gaseous Sn(NMe2)4, name: tetrakis(dimethylamido)tin (TDMASn)
functional: ωB97M-V without VV10//ωB97X-D3(BJ)
μ: 0.00 D